## loss of one H atom from adsorbed SiHF to the surface, forming SiF* and H*, on Si-terminated TiSi2 (C54) (111)
rev-vdW-DF2 results
remark: the surface itself rearranges
transition-state Si–H bond length for the bond being broken: 1.85 angstrom
absolute value of the transition-state imaginary frequency, frozen slab: 117 cm⁻¹
net adsorbate charge at the transition state from Bader analysis: -0.41 e
change in forward activation energy on including zero-point energy: -0.07 eV

## cleavage of hydrogen from surface-bound SiH2I, with SiHI and H both staying adsorbed, on Mo5Si3(110) terminated by silicon
rev-vdW-DF2 results
transition-state Si–H bond length for the bond being broken: 2.81 angstrom
absolute value of the transition-state imaginary frequency, frozen slab: 618 cm⁻¹
net adsorbate charge at the transition state from Bader analysis: -0.74 e
change in forward activation energy on including zero-point energy: -0.07 eV

## cleavage of hydrogen from surface-bound SiH3Br, with SiH2Br and H both staying adsorbed, on TaSi2(10-12) terminated by silicon
rev-vdW-DF2 results
remark: it probably has a faster way to split
transition-state Si–H bond length for the bond being broken: 1.61 angstrom
absolute value of the transition-state imaginary frequency, frozen slab: 171 cm⁻¹
net adsorbate charge at the transition state from Bader analysis: -0.27 e
change in forward activation energy on including zero-point energy: -0.08 eV

## surface reaction SiH2OH_ads → SiHOH_ads + H_ads on single-crystal Mo(321)
rev-vdW-DF2 results
transition-state Si–H bond length for the bond being broken: 2.00 angstrom
absolute value of the transition-state imaginary frequency, frozen slab: 485 cm⁻¹
net adsorbate charge at the transition state from Bader analysis: -0.65 e
change in forward activation energy on including zero-point energy: -0.07 eV

## decomposition SiH2N(CH3)2* → SiHN(CH3)2* + H* over Si-terminated IrSi(011), indexed with b < a < c
rev-vdW-DF2 results
transition-state Si–H bond length for the bond being broken: 1.57 angstrom
absolute value of the transition-state imaginary frequency, frozen slab: 36 cm⁻¹
net adsorbate charge at the transition state from Bader analysis: 0.28 e
change in forward activation energy on including zero-point energy: -0.01 eV

## the reaction SiH3CH3* → SiH2CH3* + H* on Si-terminated tetragonal MoSi2(112) precovered with 14.5 F per nm², 1.24 nm² cell
rev-vdW-DF2 results
remark: the layer has a lower arrangement that the search missed; the surface itself rearranges; the layer rearranges into a higher form than its reference, and a lower one may exist; may include a further rebuilding of the surface
transition-state Si–H bond length for the bond being broken: 2.04 angstrom
absolute value of the transition-state imaginary frequency, frozen slab: 822 cm⁻¹
net adsorbate charge at the transition state from Bader analysis: -0.02 e
change in forward activation energy on including zero-point energy: -0.04 eV

## bond scission step SiHOC(CH3)(CHC(CH3)(O))* → SiOC(CH3)(CHC(CH3)(O))* + H* on the Ru/Si termination of CsCl-type RuSi(110)
rev-vdW-DF2 results
transition-state Si–H bond length for the bond being broken: 2.84 angstrom
absolute value of the transition-state imaginary frequency, frozen slab: 330 cm⁻¹
net adsorbate charge at the transition state from Bader analysis: -0.22 e
change in forward activation energy on including zero-point energy: -0.10 eV

## SiHOC(CH3)(CHC(CH3)(O))* → SiOC(CH3)(CHC(CH3)(O))* + H* on Rh(111)
rev-vdW-DF2 results
transition-state Si–H bond length for the bond being broken: 1.96 angstrom
absolute value of the transition-state imaginary frequency, frozen slab: 280 cm⁻¹
net adsorbate charge at the transition state from Bader analysis: 0.48 e
change in forward activation energy on including zero-point energy: -0.08 eV

## the reaction SiH2CH3* → SiHCH3* + H* on W(110)
rev-vdW-DF2 results
transition-state Si–H bond length for the bond being broken: 2.23 angstrom
absolute value of the transition-state imaginary frequency, frozen slab: 413 cm⁻¹
net adsorbate charge at the transition state from Bader analysis: -0.54 e

## SiH4(ads) → SiH3(ads) + H(ads) on acetylacetonate-covered Ru(0001) (1.9 ligands/nm²), 1.59 nm² cell, acac: acetylacetonate
rev-vdW-DF2 results
transition-state Si–H bond length for the bond being broken: 2.14 angstrom
absolute value of the transition-state imaginary frequency, frozen slab: 222 cm⁻¹
net adsorbate charge at the transition state from Bader analysis: 0.17 e

## surface reaction SiH2F2_ads → SiHF2_ads + H_ads on NiSi(111), Ni/Si termination
rev-vdW-DF2 results
transition-state Si–H bond length for the bond being broken: 1.56 angstrom
absolute value of the transition-state imaginary frequency, frozen slab: 32 cm⁻¹
net adsorbate charge at the transition state from Bader analysis: -0.05 e
change in forward activation energy on including zero-point energy: -0.01 eV

## SiH3N(CH3)2* ⟶ SiH2N(CH3)2* + H* at the Ni-terminated (100) facet of δ-phase Ni2Si (lattice constants b < a < c)
rev-vdW-DF2 results
remark: it probably has a faster way to split
transition-state Si–H bond length for the bond being broken: 2.03 angstrom
absolute value of the transition-state imaginary frequency, frozen slab: 337 cm⁻¹
net adsorbate charge at the transition state from Bader analysis: 0.10 e
change in forward activation energy on including zero-point energy: -0.09 eV

## surface reaction SiH2F_ads → SiHF_ads + H_ads on CoSi(100), Co/Si termination
rev-vdW-DF2 results
transition-state Si–H bond length for the bond being broken: 2.37 angstrom
absolute value of the transition-state imaginary frequency, frozen slab: 56 cm⁻¹
net adsorbate charge at the transition state from Bader analysis: -0.08 e
change in forward activation energy on including zero-point energy: -0.08 eV

## SiH3F(ads) → SiH2F(ads) + H(ads) on Si-terminated tetragonal WSi2(112)
rev-vdW-DF2 results
transition-state Si–H bond length for the bond being broken: 1.65 angstrom
absolute value of the transition-state imaginary frequency, frozen slab: 100 cm⁻¹
net adsorbate charge at the transition state from Bader analysis: -0.26 e
change in forward activation energy on including zero-point energy: -0.07 eV

## splitting of surface-bound SiH3OCH(CH2N(CH3)2)(CH3) into surface-bound SiH2OCH(CH2N(CH3)2)(CH3) and one hydrogen adatom on the (111) face of copper
rev-vdW-DF2 results
remark: it probably has a faster way to split; DFT didn't follow the whole path
transition-state Si–H bond length for the bond being broken: 1.53 angstrom
absolute value of the transition-state imaginary frequency, frozen slab: 40 cm⁻¹
net adsorbate charge at the transition state from Bader analysis: -0.04 e
change in forward activation energy on including zero-point energy: 0.01 eV

## decomposition SiH3F* → SiH2F* + H* over Si-terminated PtSi(011), indexed with b < a < c
rev-vdW-DF2 results
transition-state Si–H bond length for the bond being broken: 1.69 angstrom
absolute value of the transition-state imaginary frequency, frozen slab: 156 cm⁻¹
net adsorbate charge at the transition state from Bader analysis: -0.20 e
change in forward activation energy on including zero-point energy: -0.03 eV

## hydrogen transfer from adsorbed SiH3 to the Si-terminated TiSi(210) surface (b < c < a setting) to form adsorbed SiH2
rev-vdW-DF2 results
transition-state Si–H bond length for the bond being broken: 1.98 angstrom
absolute value of the transition-state imaginary frequency, frozen slab: 575 cm⁻¹
net adsorbate charge at the transition state from Bader analysis: -0.64 e
change in forward activation energy on including zero-point energy: -0.08 eV

## the reaction SiH* → H* + Si* on Sc/Si-terminated ScSi(010) (axes c < a < b)
rev-vdW-DF2 results
remark: the program warned about an electronic state
transition-state Si–H bond length for the bond being broken: 2.40 angstrom
absolute value of the transition-state imaginary frequency, frozen slab: 386 cm⁻¹
net adsorbate charge at the transition state from Bader analysis: -1.29 e
change in forward activation energy on including zero-point energy: -0.04 eV

## CoSi2(111) surface reaction Si3H8* → SiH3SiH2SiH2* + H* (Si-terminated slab, 16.1 at./nm² of preadsorbed Si), simulation cell of 1.12 nm² in the surface plane
rev-vdW-DF2 results
transition-state Si–H bond length for the bond being broken: 1.70 angstrom
absolute value of the transition-state imaginary frequency, frozen slab: 412 cm⁻¹
net adsorbate charge at the transition state from Bader analysis: -0.14 e
change in forward activation energy on including zero-point energy: -0.10 eV

## step Si2H6* + Cl* → SiH3SiH2* + HCl* on Mo3Si(110) with Si termination
rev-vdW-DF2 results
transition-state Si–H bond length for the bond being broken: 2.24 angstrom
TS H···Cl distance (bond formation): 1.47 angstrom
absolute value of the transition-state imaginary frequency, frozen slab: 231 cm⁻¹
net adsorbate charge at the transition state from Bader analysis: -0.67 e
change in forward activation energy on including zero-point energy: -0.10 eV

## the reaction SiHN(C(CH3)(NCH3))(CH3)* → SiN(C(CH3)(NCH3))(CH3)* + H* on Si-terminated NiSi2(111)
rev-vdW-DF2 results
transition-state Si–H bond length for the bond being broken: 1.96 angstrom
absolute value of the transition-state imaginary frequency, frozen slab: 794 cm⁻¹
net adsorbate charge at the transition state from Bader analysis: -0.39 e
change in forward activation energy on including zero-point energy: -0.08 eV

## cleavage of hydrogen from surface-bound SiH3Cl, with SiH2Cl and H both staying adsorbed, on NbSi2(10-12) terminated by silicon
rev-vdW-DF2 results
transition-state Si–H bond length for the bond being broken: 1.93 angstrom
absolute value of the transition-state imaginary frequency, frozen slab: 410 cm⁻¹
net adsorbate charge at the transition state from Bader analysis: -0.66 e
change in forward activation energy on including zero-point energy: -0.05 eV